First-principles data

We ran SCAN on Ir2RhCu (I-4m2) (on the lattice of Ir2RhPt) and found that its near-Fermi-level density of states (DOS, window half-width ≈ 0.2 eV) is 1.003 states/eV per atom and its mean Fermi speed is 3.708 10⁵ m/s.

We ran DFT (r2SCAN) on LaYMo2B2N2 (P4mm) and found that its near-Fermi-level density of states (DOS, window half-width ≈ 0.2 eV) is 0.205 states/eV per atom.

We ran r2SCAN+D3(BJ) on VSnS3Se (P3m1) (using the VPtS3Se cell parameters) and found that its near-Fermi-level density of states (DOS, window half-width ≈ 0.2 eV) is 0.246 states/eV per atom, its spin polarisation near the Fermi level is 84.92 % and its largest atomic spin magnetic moment is 1.248 μ_B.

We ran optB86b-vdW on AlLaSn (P4/nmm) and found that its near-Fermi-level density of states (DOS, window half-width ≈ 0.2 eV) is 0.671 states/eV per atom.